{"compound": "B2 Zr1", "space_group": "P6/mmm", "system": "Cl at a vacancy trap on the Zr sublattice, Cl coordination: 4 B + 2 Zr, vacancy E_f included, Cl ref.: HCl with H2 evolved, Zr ref.: pure element", "method": "PBEsol on rescaled r2SCAN geometries", "remark": "not checked against measurements", "energy of solution ΔE_sol (ZPE not included) [eV]": 9.83, "ΔE_sol (with r2SCAN ZPE correction) [eV]": 9.83}
{"compound": "an O vacancy near the interface of Hf0.5Zr0.5O2/SiO2 on Si(001)", "system": "3.6 Å into the amorphous Hf0.5Zr0.5O2 from interface 2, the first interface of SiO2 with Hf0.5Zr0.5O2, at a site bonded to 1 Hf + 3 Zr", "method": "HSE06", "remark": "one site in one model; one charge is only metastable; the glass itself may hold the carrier; the defect moves or rebonds away from this site; a nearby site is lower; a lower state of another sort isn't counted; not converged with the cell's size; a lower structure may be missing; this method missed its lab check", "+2/+1 CTL with respect to the VBM of Si [eV]": 1.60, "Ec − E(+2/+1), Si [eV]": -0.48, "Fermi level above the amorphous SiO2 VBM at which charge states +2 and +1 have equal formation energy [eV]": 5.08, "EC − Et (+2/+1, a-SiO2) [eV]": 2.40, "Fermi level above the amorphous Hf0.5Zr0.5O2 VBM at which charge states +2 and +1 have equal formation energy [eV]": 4.76, "EC − Et (+2/+1, a-Hf0.5Zr0.5O2) [eV]": 0.55}
{"compound": "Si(100)-(2×1), with one Br on each dimer atom", "system": "one impact of a neutral 25 eV Br atom, incident along the normal, aimed at a point 0.1 Å from the highest Si atom, on a line that passes 0.77 Å from Br 2.1 Å above the top and 0.10 Å from Si at the top, slab at 0 K, at the moment of the greatest force on the projectile", "method": "r2SCAN+rVV10 on r2SCAN geometries", "remark": "not checked against measurements; one trajectory, not a mean", "E_pot − E_pot(slab at rest, projectile at ∞) [eV]": 10.05}
{"compound": "OH-terminated anatase TiO2(001) with 4.7 terminal OH groups per nm²", "system": "reaction O-H* + O-Ti(OH)3* → (O)2Ti(OH)2* + H2O (condensation; following O-H* + TiCl4 → O-TiCl3* + HCl and then O-TiCl3* + H2O → O-TiCl2(OH)* + HCl and then O-TiCl2(OH)* + H2O → O-TiCl(OH)2* + HCl and then O-TiCl(OH)2* + H2O → O-Ti(OH)3* + HCl; the grafted Ti is bonded to two O of the surface), A = 1.28 nm² per surface cell", "method": "r2SCAN+rVV10", "remark": "not checked against measurements", "forward activation energy [eV]": 0.41, "energy barrier of the reverse surface reaction, from adsorbed products [eV]": 0.08}
{"compound": "InGaZnO4 (amorphous, surface OH: 6.9 nm⁻²)", "system": "band of the skeletal bend at Si bonded to four O (mixed with the skeletal bend at O bonded to C and Si; the lower in wavenumber of 2 such; 5 modes per cell) at the reacting site after the step O-H* + Si(OEt)4 → O-Si(OEt)3* + EtOH, in-plane cell area of 1.2 nm²", "method": "PBEsol", "remark": "such values missed their lab check in r2SCAN+rVV10; one small patch, and a learned potential made the glass; the product may have lower forms; less sure, as it couples to atoms that were held", "intensity-weighted mean harmonic frequency [cm-1]": 382}
{"compound": "antipolar Pbca-ZrO2 with 6.25% of the host cations replaced by lanthanum and 1.56% of the oxygen sites left vacant to compensate", "system": "epitaxial constraint: polar phase (001), biaxial strain +2%, orientation of lowest energy for this phase, 1 SQS, Zr30La2O63", "method": "PBEsol", "remark": "not checked against measurements", "calculated energy gap (counting any defect levels) [eV]": 3.55}
{"compound": "gaseous BCl2(O2CH)", "system": "name: dichloro(formato)borane", "method": "G0W0@ωB97X-D3(BJ)//ωB97X-D3(BJ)", "vertical ionization energy from occupied level 7 (counted from the HOMO, degenerate levels as one) [eV]": 14.7, "vertical ionization energy from occupied level 8 (counted from the HOMO, degenerate levels as one) [eV]": 15.3, "vertical ionization energy from occupied level 9 (counted from the HOMO, degenerate levels as one) [eV]": 16.8, "vertical ionization energy from occupied level 10 (counted from the HOMO, degenerate levels as one) [eV]": 16.9, "vertical ionization energy from occupied level 11 (counted from the HOMO, degenerate levels as one) [eV]": 17.7, "vertical ionization energy from occupied level 12 (counted from the HOMO, degenerate levels as one) [eV]": 19.1}
{"compound": "clean Ta(110)", "system": "surface Ta atom (bonded to H and 10 Ta, and to C and Ga of the adsorbate; 0.1 Å above the adsorbate-free surface's top heavy atom) beside reacted GaMe3 (split into CH3Ga (on Ta) and 2 × CH3 (on Ta)), θ = 0.81 nm⁻²", "method": "r2SCAN on r2SCAN+rVV10 geometries", "remark": "other products may be lower", "Bader charge on Ta in the ground state [e]": 0.19, "Bader charge on Ta in the core-hole state, including the charge of the hole [e]": -0.54}